DFT results

Task: estimate the r2SCAN result for the (100) facet of Nb-W compound Nb₅W₂ (space group No. 139) (6.4 Å film).
Answer: average DOS within approximately ±0.2 eV of the Fermi level 1.094 states/eV per atom

Task: estimate the LDA result for the (100) facet of Ag-Cu-In compound Ag₃CuIn (space group No. 62) (10.5 Å film).
Answer: average DOS within approximately ±0.2 eV of the Fermi level 0.313 states/eV per atom

Q: What does r2SCAN give for the (10-10) facet of Sr-Cu-Al compound Sr₂Cu₃Al₆ (space group No. 189) (6.7 Å film) (remark: doubtful)?
A: The average DOS within approximately ±0.2 eV of the Fermi level is 0.356 states/eV per atom.

Q: What does PBEsol give for the (10-10) facet of Ba-Au compound BaAu₅ (space group No. 191) (16.0 Å film)?
A: The average DOS within approximately ±0.2 eV of the Fermi level is 0.387 states/eV per atom.

Task: estimate the MGGAC result for Pd2Cu (space group I4/mmm).
Answer: average DOS within approximately ±0.2 eV of the Fermi level 1.018 states/eV per atom and Fermi velocity averaged over the Fermi surface 3.459 10⁵ m/s

Q: What does PBEsol give for the Hf-Pt-Zn compound HfPtZn (space group No. 63)?
A: The average DOS within approximately ±0.2 eV of the Fermi level is 0.414 states/eV per atom, the VRH shear modulus G is 59.68 GPa, the aggregate Young's modulus Y (VRH) is 160.9 GPa, the isotropic Poisson ratio (VRH) is 0.348, the longitudinal acoustic velocity (polycrystalline average) is 4.193 km s⁻¹ and the S-wave velocity of the polycrystalline material is 2.025 km s⁻¹.

Task: estimate the mBEEF result for the (10-10) surface of Ru2RhAl3 (space group P-3m1) (14.6 Å film).
Answer: average DOS within approximately ±0.2 eV of the Fermi level 0.515 states/eV per atom

Q: What does r2SCAN give for the (110) facet of Ba₂As (barium arsenide) (space group No. 225) (13.6 Å film)?
A: The average DOS within approximately ±0.2 eV of the Fermi level is 0.719 states/eV per atom.

Q: What does r2SCAN give for the (110) facet of Hf-Ta-Fe compound Hf₃TaFe₄ (space group No. 123) (4.3 Å film)?
A: The average DOS within approximately ±0.2 eV of the Fermi level is 1.004 states/eV per atom, the spin polarization near the Fermi level is -41.74 % and the maximum spin magnetic moment on a single atom is 2.314 Bohr magnetons.

Task: estimate the PBEsol result for the Ni-Ti compound NiTi (space group No. 62).
Answer: average DOS within approximately ±0.2 eV of the Fermi level 0.947 states/eV per atom

Task: estimate the r2SCAN result for a (100) film of FePd2Cu (about 8 Å thick ({110} on the underlying tetragonal axes), with Zn for the outermost Cu).
Answer: average DOS within approximately ±0.2 eV of the Fermi level 0.636 states/eV per atom, spin polarization near the Fermi level -66.41 % and maximum spin magnetic moment on a single atom 3.541 Bohr magnetons

Q: What does r²SCAN+SOC give for an atomically thin sheet of IrSnS₄ (iridium tin sulfide) (space group No. 12) (4 layers)?
A: The average DOS within approximately ±0.2 eV of the Fermi level is 0.640 states/eV per atom.